First-principles data

According to r²SCAN on HSE06 geometries, the O-O pair (O_i–O_i) in bixbyite yttrium oxide (q = -1, S = 1/2, approximately C1 symmetry) (remark: this charge is never the stable one) has a net spin on all the O atoms of 1.00 electrons and a net spin on all the Y atoms of 0.00 electrons.
According to harmonic transition-state theory on r²SCAN+rVV10//rev-vdW-DF2, the reaction Al(hfac)(CH3)* → Al(CH3)* + hfac* on Al/Cu-terminated η2-CuAl(001) (axes b < c < a) (hfac: hexafluoroacetylacetonate) (remark: the same calculation in rev-vdW-DF2 missed its lab check on barriers; a lower path, on which other bonds change too, may exist) has a log10 of the forward rate constant in s⁻¹ (200 °C) of -9.2, a log10 of the forward rate constant in s⁻¹ (300 °C) of -5.2, a log10 of the forward rate constant in s⁻¹ (400 °C) of -2.4 and a log10 of the backward rate constant in s⁻¹ (300 °C, per site at unit coverages) of 7.2.
At the rev-vdW-DF2//r²SCAN+rVV10 level, the removal of one surface atom as CF(g) on initially bare diamond(100), with symmetric dimers (2×1), after adsorbing 15.8 HF per nm² (1.01 nm² cell) (remark: not checked against measurements; an upper bound; r2SCAN+rVV10's magnetism here may be an artefact) shows a removal energy (at the easiest site found, with any ligands taken from the surface) of 9.00 eV.
According to harmonic transition-state theory on optB88-vdW//rev-vdW-DF2, the surface reaction (CH3)2NNH2(ads) → N(CH3)2(ads) + NH2(ads) on CH2CHCHCH2-covered Mo(110) (1.8 CH2CHCHCH2 per nm²) (supercell area of 1.12 nm²) (remark: the same calculation in rev-vdW-DF2 missed its lab check on clean surfaces' barriers; the layer has a lower arrangement that the search missed; any barrier to entering the layer is left out; may be too fast, as any rise to the separated fragments isn't counted) has a log10 of the reaction probability per collision from the gas (300 °C, if the layer doesn't block it) of 0.0.